First-principles data

| Compound | Space group | Case | Method | Remark | Result |
|---|---|---|---|---|---|
| m-hafnium(IV) oxide | - | titanium-for-hafnium substitution (Ti_Hf), charge -2, spin 1, about C1 symmetry, nucleus: O with 3 Hf at 2.10 to 2.18 Å and 1 Ti at 2.25 Å, 2.25 Å from the atom with the most spin | DD-PBE0 on HSE06 geometries | the sign means little, as η is near 1 | quadrupole coupling eQVzz/h of ¹⁷O -0.64 MHz |
| alpha-quartz silicon(IV) oxide | - | native silicon interstitial (Si_i), charge +1, spin 1/2, about C1 symmetry, nucleus: O with 2 Si at 1.59 to 1.60 Å, part of the defect, 3.18 Å from the atom with the most spin | r²SCAN on HSE06 geometries | the state is in doubt | quadrupole coupling eQVzz/h of ¹⁷O -4.63 MHz; net spin on the atom (in its Voronoi cell) 0.011 electrons |
| alpha-aluminum(III) oxide | - | carbon interstitial defect (C_i), charge +1, spin 1/2, about C1 symmetry, nucleus: O with 1 C at 1.37 Å and 3 Al at 1.85 to 2.02 Å, 1.37 Å from the atom with the most spin | r²SCAN on HSE06 geometries | this charge is never the stable one | quadrupole coupling eQVzz/h of ¹⁷O -5.80 MHz; net spin on the atom (in its Voronoi cell) 0.071 electrons |
| monoclinic indium gallium zinc oxide (InGaZnO4) | #10 | silver-for-gallium substitution (Ag_Ga), Ga and Zn ordered in rows, charge -1, spin 1/2, about Cs symmetry, nucleus: O with 1 Ga at 1.90 Å, 2 Zn at 2.02 Å and 1 Ag at 2.15 Å, 2.15 Å from the atom with the most spin | r²SCAN on HSE06 geometries | the sign means little, as η is near 1 | quadrupole coupling eQVzz/h of ¹⁷O 1.42 MHz |